First-principles data

Task: estimate the transition-state theory on rev-vdW-DF2//r2SCAN+rVV10 result for the reaction O-H* + Ru(tmm)(CO)3 → O-Ru(CO)3(tmm·H)* (Ru(tmm)(CO)3 = tricarbonyl(trimethylenemethane)ruthenium) at a full inhibitor layer of 1,3-diisopropylimidazol-2-ylidene (bound by IiPr + H* → C9H17N2*; 0.7 per nm²) on amorphous SiO2 surface with an OH density of 4.1 nm⁻² (in-plane cell area 1.45 nm², pressure of the gas 10 Pa) (remark: not checked against measurements; one patch of a glass that a learned potential made; the slab has a lower form; with estimated vibrations).
Answer: Arrhenius activation energy of the reaction from the adsorbed state (250 °C) 1.00 eV, log10 of the rate constant of the reaction from the adsorbed state in s⁻¹ (250 °C) 3.0, log10 of the reverse rate constant in s⁻¹ (250 °C) 3.3 and log10 of the forward rate per site in s⁻¹, ignoring the reverse reaction (250 °C) -5.7

Task: estimate the transition-state theory on optB88-vdW//r2SCAN+rVV10 result for the reaction O-H* + HfCp(NMe2)3 → O-Hf(C5H5)(NMe2)2* + HNMe2 (HfCp(NMe2)3 = (cyclopentadienyl)tris(dimethylamido)hafnium) at a full inhibitor layer of trimethoxy(phenyl)silane (bound by SiPh(OMe)3 + H* → SiC8H11O2* + CH4O; 2.5 per nm²), less one molecule per cell, on amorphous HfO2 surface with an OH density of 6.7 nm⁻² (in-plane cell area 1.19 nm², pressure of the gas 10 Pa) (remark: not checked against measurements; a surface atom is drawn up, over an unknown barrier; an unconfirmed saddle; one patch of a glass that a learned potential made; the reference layer relaxed to a lower form; the top may be a constrained point on the way into the layer; with estimated vibrations).
Answer: Arrhenius activation energy of the reaction from the adsorbed state (250 °C) 1.31 eV, log10 of the rate constant of the reaction from the adsorbed state in s⁻¹ (250 °C) -1.9, log10 of the reverse rate constant in s⁻¹ (250 °C) 8.2 and log10 of the reaction probability per collision (250 °C) -8.7

Task: estimate the transition-state theory on rev-vdW-DF2//r2SCAN+rVV10 result for the reaction Si2Cl6 → Si(SiCl3)Cl2* + Cl* at a full inhibitor layer of butanethiol (bound by BuSH → C4H9S* + ½ H2; 5.6 per nm²), less one molecule per cell, on bare TiN(100) (1.78 nm² cell, gas at 10 Pa) (remark: not checked against measurements; from a constrained structure, not a true saddle; the inhibitors move aside, over an unknown barrier; the reference layer relaxed to a lower form; the top may be a constrained point on the way into the layer; with estimated vibrations).
Answer: Arrhenius activation energy of the reaction from the adsorbed state (400 °C) 1.41 eV, log10 of the rate constant of the reaction from the adsorbed state in s⁻¹ (400 °C) 1.2 and log10 of the forward rate per site in s⁻¹, ignoring the reverse reaction (400 °C) -9.6